| Compound | Space group | Case | Theory | Remark | Result |
|---|---|---|---|---|---|
| rutile SnO2 | P42/mnm | Zn on Sn's site next to interstitial H, charge 0, spin 1/2, about C1 symmetry | HSE06 | - | net spin on all the H atoms 0.00 electrons; net spin on all the O atoms 1.02 electrons; net spin on all the Sn atoms -0.01 electrons; net spin on all the Zn atoms 0.00 electrons |
| LiTaO3 | R3c | LiNbO3-type structure, in biaxial tension in (0001), equal strains in the plane, free along its normal | r2SCAN | past the first instability in r2SCAN | distance between the Li-O neighbours that the load stretches most (at 8% biaxial strain) 2.420 Å; distance between the Li-O neighbours that the load stretches most (at 10% biaxial strain) 2.615 Å |
| β-Ga2O3 | C2/m | Al on Ga's site next to Zn on Ga's site, charge 0, spin 1/2, on the Ga site with 4 O at a mean 1.84 Å and the Ga site with 6 O at a mean 2.00 Å, about C1 symmetry, nucleus: Al with 6 O at 1.87 to 1.99 Å, part of the defect, 1.96 Å from the atom with the most spin | PBEsol on HSE06 geometries | the isotropic part lacks core polarization | isotropic ²⁷Al hyperfine coupling a -13.3 MHz; axial ²⁷Al hyperfine coupling b (A∥ = a + 2b) 0.62 MHz |
| oxidative addition IrH(PF3)3(g) + SiH2Cl2(g) → IrH(SiH2Cl)Cl(PF3)3(g) | - | - | ωB97X-D3(BJ) | - | activation entropy at 298 K and 1 bar (from separated reactants, singlet path) -199.7 J/(mol K); zero-point contribution to the activation enthalpy (from separated reactants, singlet path) 5.2 kJ/mol |
| 4H-SiC | - | Pt substitutional on Si, 4H polytype, charge +1, spin 1/2, on the hexagonal site of Si, about Cs symmetry, nucleus: C with 3 Si at 1.88 to 1.91 Å and 1 Pt at 2.01 Å, 2.01 Å from the atom with the most spin, mean of 2 alike | HSE06 | - | isotropic ¹³C hyperfine coupling a 3.86 MHz; axial ¹³C hyperfine coupling b (A∥ = a + 2b) 8.05 MHz; net spin on the atom (in its Voronoi cell) 0.076 electrons; net s spin on the atom (in its PAW sphere) 0.002 electrons; net p spin on the atom (in its PAW sphere) 0.035 electrons |
| wurtzite ZnO | - | interstitial Ni (Ni_{i}) diffusion, path: the lowest for long-range travel within one plane, charge +2 | HSE06 | not checked against measurements | migration barrier 1.17 eV |
| amorphous indium gallium oxide with an atomic In:Ga ratio of 3:1 | - | O atom (bonded to 2 In and 2 Ga; 3.67 Å from the defect) at interstitial H (charge +1; as a hydroxyl; nearest metals Ga at 2.5 Å, In at 2.6 Å, In at 2.9 Å, In at 3.0 Å and In at 3.1 Å) | r2SCAN | such values missed their lab check; a learned potential made the glass | quadrupole coupling C_Q of ¹⁷O -2.77 MHz; field-gradient asymmetry η 0.86 |
| α-quartz SiO2(0001) with a geminal silanol density of 9.7 nm⁻² | - | band of the bend of OH bonded to Hf and Si (one mode per cell) at the reacting site after the step O-H* + HfCl4 → O-HfCl3* + HCl, simulation cell of 1.4 nm² | PBEsol | not checked against measurements; the product may have lower forms | infrared intensity (per cell, field normal to the surface) 42 km/mol |
| a (111) superlattice of perovskite BaTiO3 and BaZrO3 | - | 3 and 1 cation planes in turn, stress-free, space group P1, pseudocubic axes a ≤ b ≤ c | PBEsol | not checked against measurements; functionals give different space groups | mean polar displacement of Ti along a 0.055 Å; mean polar displacement of Ti along b 0.064 Å; mean polar displacement of Ti along c 0.090 Å |
| GaN(0001) with 75% of a monolayer of Cl, counted per top Ga atom | - | one impact of a neutral 15 eV Ar atom, incidence 0° from the normal, target 0.1 Å from the outermost atom, Cl, straight path 0.13 Å from Cl elevated 2.1 Å above the top and 0.40 Å from Ga at the top, T_slab = 0 K, at the projectile's maximum-force instant | PBEsol on r²SCAN geometries | not checked against measurements; one trajectory, not a mean | potential energy (relative to the slab at rest and the projectile far away) 7.80 eV |
| V_O near the a-Al2O3/bixbyite-In2O3(001) interface | - | site with 2 Al and 2 In neighbors in amorphous Al2O3, 0.0 Å away from interface 2 | r2SCAN | one site in one model; shallow levels aren't counted; includes a wider rearrangement of the stack; a lower structure may be missing | stable charge across the gap of bixbyite In2O3 2 e |
| amorphous In-Ga-Zn oxide (In:Ga:Zn = 3:1:2) | - | O atom (bonded to 2 Ga and 1 Zn; 3.07 Å from the defect) at an O vacancy holding two H (charge 0; as two H on metals; the missing O was bonded to 2 In, 1 Ga and 1 Zn; nearest metals In at 2.0 Å, In at 2.2 Å, Ga at 2.3 Å, Zn at 2.8 Å and Ga at 3.3 Å) | LAK on r²SCAN geometries | such values missed their lab check; a learned potential made the glass; includes a lasting rearrangement of the glass | quadrupole coupling C_Q of ¹⁷O 5.31 MHz |
| otherwise clean GaP(110) | - | reaction Ga(C2H5)2* → GaC2H5* + H* + C2H4(g) (β-hydride elimination; the group's β H atom goes to a surface Ga atom that is three or more bonds from its site) at two bonded surface atoms (Ga-H and P-Ga(C2H5)2), simulation cell of area 1.25 nm² | HSE06-D3(BJ)//r²SCAN+rVV10 | not checked against measurements | activation barrier 1.41 eV; reverse barrier (from the adsorbed products) 0.54 eV; overall barrier (largest rise from any state to a later one, desorption included) 1.53 eV |
| wurtzite AlN co-doped with Sr (12.5% of cation sites) and Hf (12.5% of cation sites) | - | relaxed lattice parameters and positions (zero stress), one Al36Sr6Hf6N48 SQS, no configurational averaging | HSE06 | the same calculation in r2SCAN+rVV10 missed its lab check | optical permittivity perpendicular to c 4.72; optical permittivity along c 4.87 |
| dissociation of adsorbed HfCl into adsorbed Hf and adsorbed Cl on Hf/N-terminated HfN(100) | - | - | harmonic transition-state theory on r²SCAN+rVV10//rev-vdW-DF2 | the same calculation in rev-vdW-DF2 missed its lab check on barriers | log10 of the forward rate constant in s⁻¹ (200 °C) 4.0; log10 of the forward rate constant in s⁻¹ (300 °C) 5.5; log10 of the forward rate constant in s⁻¹ (400 °C) 6.6; log10 of the backward rate constant in s⁻¹ (300 °C, per site at unit coverages) 9.8 |
| *PF3 → *PF2 + *F on the Co/Si-terminated CoSi2(110) facet | - | - | r²SCAN+rVV10//rev-vdW-DF2 | not checked against measurements | reaction energy (each species adsorbed separately) 0.01 eV |
| reaction Ti(CH3)2Cp2* → Ti(cyclo[CCHCHCHCH])(CH3)2(Cp)* + H* on N/Ti-terminated TiN(100) | - | - | optB88-vdW//rev-vdW-DF2 | the same calculation in rev-vdW-DF2 missed its lab check | activation barrier from the adsorbed reactant 1.16 eV; energy of the transition state relative to the gas-phase reactant 0.11 eV |
| Ni adatom on Ni-precovered (15.6 per nm²), Si-terminated NiSi2(111) | - | A = 1.15 nm² | r²SCAN+rVV10//rev-vdW-DF2 | the same calculation in rev-vdW-DF2 missed its lab check on clean surfaces | formation energy (against Ni(s)) 0.75 eV; change in adsorption energy from the clean surface (positive if weaker) 1.03 eV |
| clean Al(111) surface | - | Cl atom (bonded to Al of the surface) of the adsorbed product of the step AlCl3 → AlCl2* + Cl*, surface coverage 0.91 nm⁻² | RPBE ΔSCF on r²SCAN+rVV10 geometries | its lab check passed, but had no case like this; the product may have lower forms | core-level Cl 2p3/2 binding energy (from the Fermi level, calibrated to one measured line) 198.09 eV |
| amorphous indium gallium oxide with an atomic In:Ga ratio of 1:5 | - | Ga atom (bonded to 4 O; to 5 O without the defect; 2.77 Å from the defect) at interstitial H (charge -1; as H on metal; nearest metals In at 1.8 Å, In at 2.0 Å, Ga at 2.8 Å, Ga at 2.8 Å and In at 3.2 Å) | LAK on r²SCAN geometries | such values missed their lab check; a learned potential made the glass; usually not the lowest form at this charge; includes a lasting rearrangement of the glass | quadrupole coupling C_Q of ⁷¹Ga -20.8 MHz |
| Al(CH3)3 adsorbed on Al/Ir-terminated IrAl(110) precovered with 9.8 F per nm² | - | 1.02 nm² cell | RPBE//rev-vdW-DF2 | the same calculation in rev-vdW-DF2 missed its lab check on clean surfaces; the surface itself rearranges; the layer rearranges into a higher form than its reference, and a lower one may exist; an adsorbed state may be short-lived; it may split as it lands; the layer has a lower arrangement that the search missed; the search may have missed a lower arrangement of the layer; may include a further rebuilding of the surface | adsorption energy (negative if bound) -0.92 eV |
| O vacancy with added S near the amorphous La2O3/amorphous SiO2 interface | - | 0.5 Å into the a-La2O3 from interface 1 | HSE06 | one site in one model; not checked against measurements | binding energy (positive if bound) relative to a free S atom (charge +1 before and after) 3.87 eV; binding energy (positive if bound) relative to a free S atom (charge 0 before and after) 5.08 eV; binding energy (positive if bound) relative to a free S atom (Fermi level at mid-gap of amorphous La2O3) 5.08 eV |
| gas-phase dissociation MnCp(CO)(NH3) → MnCp(NH3) + CO | - | - | PBE0-D3(BJ)//ωB97X-D3(BJ) | not checked against measurements; a ground state's spin is unsure | bond dissociation energy at 0 K 1.00 eV |
| α-TeO2 | P41212, tetragonal | Y substitutional on Te | r²SCAN with HSE06 band edges | less sure for a partly filled d or f shell; the host's gap may be too narrow; the carriers probably lie mostly on the host's atoms; this method missed its lab check | transition level above valence band (+2/+1) 0.81 eV; transition level below conduction band (+2/+1) 3.36 eV; transition level above valence band (+1/-1) 0.99 eV; transition level below conduction band (+1/-1) 3.17 eV |
| pristine MgO(100) | - | ordered monolayer of the alcohol C4H10O (R-OH → RO* + H*, R = butyl, H* on a surface anion), 4.55 molecules/nm², 2 per cell | rev-vdW-DF2 | not checked against measurements; protons moved, so the layer isn't quite the equation's product | reaction energy per molecule (from the uncoated surface and the gas, negative if favourable) -1.03 eV; reaction energy per area (from the uncoated surface and the gas, negative if favourable) -4.7 eV/nm² |
| a free-standing (100) film of 6 cation layers cut from polar orthorhombic (Pca21) ZrO2 | - | polar axis c, 1×2 cell, bare, doped with 1 Nb for Zr and 1 N for O per 51 Å² cell, dopants in the second cation layer | one-shot HSE06 on r²SCAN+rVV10 orbitals and geometries | the same calculation in r2SCAN+rVV10 missed its lab check; the doped film is only metastable with the dopants in the middle | segregation energy from the film's middle (negative if favorable) -0.135 eV per Nb |
| wurtzite ZnS doped with 8.33% Ca on the cation sites | - | zero pressure, single Zn44Ca4S48 SQS realization, lowest switching path found with all atoms free to move independently, 48 f.u. | HSE06 on r²SCAN+rVV10 geometries | not checked against measurements | switching barrier 64.6 meV per formula unit |
| tetragonal GeO2 | - | Cr substitutional on Ge, charge +1, spin 1/2, about D2h symmetry, nucleus: Cr with 6 O at 1.84 to 1.88 Å, part of the defect and with the most spin | HSE06 | - | net spin on the atom (in its Voronoi cell) 1.290 electrons; net s spin on the atom (in its PAW sphere) 0.013 electrons; net p spin on the atom (in its PAW sphere) 0.020 electrons; net d spin on the atom (in its PAW sphere) 1.284 electrons |
| GaAs | F-43m | B on Ga's site at the Ga core of the 30° Shockley partial, Burgers vector 1/6⟨112⟩, line along ⟨110⟩, glide plane (111), core structure: glide set, with its core atoms paired along the line, one defect per 16.0 Å of line | HSE06 on r²SCAN geometries | the same calculation in r2SCAN missed its lab check in Si | binding energy to the dislocation (positive if they attract, charge 0) 0.38 eV |
| SiO2 glass with six Si atoms per OH group (represented by Si36O75H6) | - | reaction Si-O + H2S → Si-SH + H-O of one molecule with one Si-O bond, one bond selected for low E_product, r = 1.61 Å, θ(Si–O–Si) = 141°, nearest neighbors of attacked Si: 4 O, of leaving O: 2 Si | r²SCAN+rVV10 | this method missed its lab check on reaction energies; the glass is a bond-switching model | reaction energy (from the free gas and the empty glass, negative if favourable) 0.14 eV |
| diffusion of the pair of substitutional Cu and a vacancy on Al sites along the coincidence interface of Al3Sc(111) with Ta-terminated WC-type TaN(0001) | - | 1:4 coincidence cell, rotation angle 0°, TaN strained by -1.6% and -1.6% | RPBE | the same calculation in r2SCAN missed its lab check; an idealized interface | segregation energy from the same defect in bulk Al3Sc (negative if bound) 0.61 eV |
| Zr2Al2O7 with an amorphous structure | - | one H2 molecule, at one cell's bottleneck, in a ring of 3 Al, 1 Zr and 4 O atoms, centred 1.64 Å from the nearest atom of the undisturbed glass, closest contact H to O 1.76 Å | r²SCAN+rVV10 | not checked against measurements; a learned potential made the glass; for the intact gas, which may also react with the glass; a lower path may be missing | barrier to permeation (highest point of the easiest path through the glass, relative to the free gas) 2.24 eV; barrier to diffusion (highest point of the easiest path through the glass, relative to the lowest site) 2.13 eV; zero-point correction to the barrier to permeation 0.22 eV |